DFT results

Cd2Hg2ZnSe5 (space group Cm) by TM (remark: doubtful: it includes the strain energy of another functional's geometry) => ΔH_f -0.4 eV per atom
Pt₇Ag₂ (space group P-31m) by DFT-PBEsol => ΔH_f 0.0 eV per atom
Sb₆SeTe₈ (space group C2/m), 2D slab, 1 monolayer by PET-OMat-S+D3(BJ) (machine-learned potential) => ΔH_f -0.1 eV per atom
SrMgAg₂Zn₂ (space group P-3m1) by PET-MAD-S 1.6 (machine-learned potential) => ΔH_f -0.2 eV per atom
CsKPt2O4 (space group Amm2) by DFT-PBEsol => ΔH_f -1.0 eV per atom
Cr5Mn (space group Cmmm) by mBEEF (remark: doubtful: it includes the strain energy of another functional's geometry) => ΔH_f 0.3 eV per atom
CoPt₂Rh₁₂ (space group I4/m) by PET-OMat-S (machine-learned potential) => ΔH_f 0.0 eV per atom
VB₃ (space group C2/m) by DFT-HSE06 (remark: doubtful: it includes the strain energy of another functional's geometry) => ΔH_f -0.6 eV per atom
kermesite (Sb2OS2) (space group P-1), sheet, 1 layer by r2SCAN+D3(BJ) => ΔH_f -0.7 eV per atom
Bi4YIn3O12 (space group P1) by DFT-PBEsol => ΔH_f -1.7 eV per atom
Ag₈Zn₂Ga (space group C2/m) by PET-OMat-S (machine-learned potential) => ΔH_f 0.0 eV per atom
Sc4AlInSi4 (space group P4/m) by rSCAN (remark: doubtful: it includes the strain energy of another functional's geometry) => ΔH_f -0.7 eV per atom
Y₂Zn₂Al (space group P4/mbm) by DFT-HSE06 (remark: doubtful: it includes the strain energy of another functional's geometry) => ΔH_f -0.4 eV per atom
Ta₃MoGa₂C₂ (space group P3m1) by PET-MAD-S 1.6 (machine-learned potential) => ΔH_f -0.5 eV per atom
Bi₄O₇ (space group P-1) by DFT-PBEsol => ΔH_f -1.2 eV per atom
Rb₂PdH₄ (space group P4₂/mnm) by mBEEF => ΔH_f -0.4 eV per atom
Al6PAs5 (space group R3) by DFT-r2SCAN => ΔH_f -0.6 eV per atom
La₃Cu₂Sn₂ (space group Immm) by DFT (LDA) (remark: doubtful: it includes the strain energy of another functional's geometry) => ΔH_f -0.5 eV per atom
Hf2WAl2Ga (space group C2/m) by r2SCAN+SOC => ΔH_f -0.4 eV per atom
Ba4Ta2O9 (space group P63/m) by MS0 (remark: doubtful: it includes the strain energy of another functional's geometry) => ΔH_f -3.2 eV per atom
W4Ge3Si5 (space group Amm2) by MS2 (remark: doubtful: it includes the strain energy of another functional's geometry) => ΔH_f -0.1 eV per atom
LaPd₂Sn₂ (space group C2/m) by TM (remark: doubtful: it includes the strain energy of another functional's geometry) => ΔH_f -0.8 eV per atom
PbCdSn₂S₄ (space group C2/m) by MS-PBEl => ΔH_f -0.4 eV per atom
La₄Bi₃Te (space group I4/mmm) by DFT-PBEsol => ΔH_f -1.2 eV per atom
ScHfN (space group P3m1) by DFT-PBEsol => ΔH_f -1.3 eV per atom
Au₁₂ZnCu₃ (space group Im-3m) by PET-OMat-S (machine-learned potential) => ΔH_f -0.1 eV per atom
Sr2PtCu3As4 (space group P-4m2) by rMS-RPBEl => ΔH_f -0.6 eV per atom
η-Ti₃N₂ (space group R-3m) by DFT-PBEsol => ΔH_f -1.7 eV per atom
ordered Sb₂Se₀.₅Te₂.₅ (space group P2/m), 2D slab, 1 monolayer by r2SCAN+rVV10 (remark: doubtful: it includes the strain energy of another functional's geometry) => ΔH_f -0.1 eV per atom
Cs2NiPdC4N4Br2 (space group I4/mmm) by DFT (LDA) (remark: doubtful: it includes the strain energy of another functional's geometry) => ΔH_f -0.3 eV per atom
CoPtSi2 (space group P21) by DFT-PBEsol => ΔH_f -0.5 eV per atom
ordered Hf₀.₂Zr₀.₄Ti₀.₄N (space group Immm) by r2SCAN+SOC (remark: doubtful: it includes the strain energy of another functional's geometry) => ΔH_f -1.9 eV per atom